{"formula": "organosilicate glass (SiCOH) with CH2 as a quarter of its bridges (modelled as Si32C16O48H32)", "case": "reaction Si-O + HF → Si-F + H-O of one molecule with one Si-O bond, at one 1.62 Å bond picked as typical, with the attacked Si bonded to 4 O, and the leaving O to 2 Si at an angle of 144° to the bond", "xc": "transition-state theory on r²SCAN+rVV10", "remark": "not checked against measurements; the glass is a bond-switching model; may be several orders of magnitude too high; no tunnelling or back reaction", "common logarithm of the rate constant in s⁻¹ at T = 25 °C, given a molecule neighboring the bond": -11.9, "log10 per-bond rate (s⁻¹, equilibrated with 1 bar of gas, 25 °C)": -11.9}
{"formula": "SiCl4 adsorbed on the (10-10) face of β-Si3N4 carrying 4.5 × 10¹⁴ cm⁻² NH2 and 4.5 × 10¹⁴ cm⁻² NH", "case": "non-dissociative adsorption, θ = 0.76 nm⁻²", "xc": "RPA@PBEsol//r²SCAN+rVV10", "remark": "not checked against measurements", "adsorption energy (negative if bound) [eV]": -0.62}
{"formula": "amorphous carbon hydrogenated to 36 at.% H (model composition C96H54)", "case": "one triplet O2 molecule", "xc": "transition-state theory on PBE0-D3(BJ) on r²SCAN+rVV10 geometries", "remark": "not checked against measurements; the glass is a bond-switching model; the search can miss sites where the gas takes an electron or reacts; uncertain by an order of magnitude or more; a real film may be far more permeable; in some cells a lower path may be missing, or another electronic state may be lower, or the top is approximate, as no saddle converged", "log10 of the permeability coefficient in mol/(m·s·Pa) at infinite dilution and 200 °C, median over 5 simulation cells": -32.1, "log10 of the permeability coefficient in mol/(m·s·Pa) at infinite dilution and 400 °C, median over 5 simulation cells": -27.0}
{"formula": "HfCl4/Ge(100)-p(2×2), clean surface with buckled dimers", "case": "non-dissociative adsorption, θ = 0.78 nm⁻²", "xc": "r²SCAN+rVV10", "net charge of the adsorbed species by Bader partitioning [e]": -0.27, "ΔE_vac on adsorption [eV]": 0.44}
{"formula": "F-transfer step from adsorbed RuOF2 to the Ru(0001) surface, RuOF2* → RuOF* + F*", "xc": "rev-vdW-DF2", "remark": "this method missed its lab check", "energy barrier for the surface reaction from the adsorbed initial state [eV]": 0.21, "E_TS relative to the gas-phase reactant [eV]": -4.01}
{"formula": "Si2N2O", "sg": "Cmc21", "case": "vacancy of O next to a vacancy of O, charge -1, spin 1/2, about Cs symmetry, nucleus: Si with 3 N at 1.76 to 1.80 Å and 1 Si at 2.44 Å, 2.85 Å from the atom with the most spin, mean of 2 alike", "xc": "DD-PBE0 on HSE06 geometries", "remark": "the isotropic part lacks core polarization", "²⁹Si a_iso [MHz]": -8.96, "anisotropic ²⁹Si hyperfine constant b (A∥ = a + 2b) [MHz]": -7.84}
{"formula": "the gas-phase dissociation MoO(OMe)2 → MoO(OMe) + OCH3", "xc": "ωB97M-V//ωB97X-D3(BJ)", "remark": "not checked against measurements; a ground state's spin is unsure", "BDE(0 K) [eV]": 3.88}
{"formula": "clean W(110)", "case": "dicarbonyl(methylcyclopentadienyl)(nitrosyl)molybdenum adsorbed on a full inhibitor layer of bis(dimethylamino)dimethylsilane (bound by SiMe2(NMe2)2 → SiC4H12N* + C2H6N*; 1.3 per nm²), 1.48 nm² surface unit cell, gas-phase pressure of 10 Pa", "xc": "transition-state theory on rev-vdW-DF2//r²SCAN+rVV10", "remark": "not checked against measurements; with estimated vibrations", "log₁₀ of the equilibrium fractional surface coverage of the undissociated molecule at 250 °C, reactions excluded": -15.6}